1. CaRhSi [P4/nmm], (101) surface, 14.0 Å film: r2SCAN DOS within ~0.2 eV of EF 0.539 states/eV per atom
2. TiVSn [I4/mmm], (001) surface, 14.3 Å film: LDA DOS within ~0.2 eV of EF 0.745 states/eV per atom
3. Ir3Cu4Al3 [P2/m]: r2SCAN DOS within ~0.2 eV of EF 0.454 states/eV per atom
4. Ga2Ni2ScLa [P-3m1]: r2SCAN DOS within ~0.2 eV of EF 0.831 states/eV per atom